DFT results

[PBEsol] W2Au3Zn [P4/mmm, #123]: C33 = 251.7 GPa, C44 = 74.17 GPa, orientationally averaged unscreened plasma frequency = 6.132 eV, ω_p (basal plane) = 6.951 eV, unscreened plasma frequency along c = 4.019 eV, directionally averaged resistivity–mean free path product = 8.643 10⁻¹⁶ Ω m²
[r2SCAN] LaNiSiN [P4/nmm, #129]: C33 = 282.7 GPa, C44 = 81.02 GPa, Poisson's ratio ν_H in the Hill approximation = 0.290, polycrystalline longitudinal sound velocity = 6.124 km s⁻¹, transverse elastic wave velocity in the polycrystal = 3.331 km s⁻¹, Debye temperature from elastic constants = 446.4 K
[PBEsol] Ag2Pd3Sn2 [R3m, #160]: C33 = 179.2 GPa, C44 = 24.77 GPa, Poisson's ratio ν_H in the Hill approximation = 0.396, polycrystalline longitudinal sound velocity = 4.020 km s⁻¹, transverse elastic wave velocity in the polycrystal = 1.668 km s⁻¹, Debye temperature from elastic constants = 215.0 K
[HISS] AgCuAsO4 [I-4, #82] (remark: doubtful: it relaxed to a cell whose proportions differ from the given one's by over 8%): C33 = 45.16 GPa, C44 = 19.64 GPa, largest single-site spin moment (m_max) = 0.824 μB, Poisson's ratio ν_H in the Hill approximation = 0.336, polycrystalline longitudinal sound velocity = 4.253 km s⁻¹, transverse elastic wave velocity in the polycrystal = 2.116 km s⁻¹
[PBEsol] CaAg2Sn3 [P6/mmm, #191]: C33 = 125.5 GPa, C44 = 5.98 GPa, Poisson's ratio ν_H in the Hill approximation = 0.433, polycrystalline longitudinal sound velocity = 3.178 km s⁻¹, transverse elastic wave velocity in the polycrystal = 1.089 km s⁻¹, Debye temperature from elastic constants = 125.8 K
[PBEsol] CsCdSbCl6 [P312, #149]: C33 = 14.24 GPa, C44 = 5.72 GPa, Poisson's ratio ν_H in the Hill approximation = 0.355, polycrystalline longitudinal sound velocity = 2.565 km s⁻¹, transverse elastic wave velocity in the polycrystal = 1.216 km s⁻¹, Debye temperature from elastic constants = 124.9 K
[HISS] BaMgAl3 [I-4m2, #119]: C33 = 95.34 GPa, C44 = 51.75 GPa, Poisson's ratio ν_H in the Hill approximation = 0.181, polycrystalline longitudinal sound velocity = 5.627 km s⁻¹, transverse elastic wave velocity in the polycrystal = 3.511 km s⁻¹, Debye temperature from elastic constants = 393.9 K
[PBEsol] CaLa2Ru [P4/mmm, #123]: C33 = 53.13 GPa, C44 = 6.32 GPa, orientationally averaged unscreened plasma frequency = 2.986 eV, ω_p (basal plane) = 3.244 eV, unscreened plasma frequency along c = 2.385 eV, directionally averaged resistivity–mean free path product = 19.04 10⁻¹⁶ Ω m²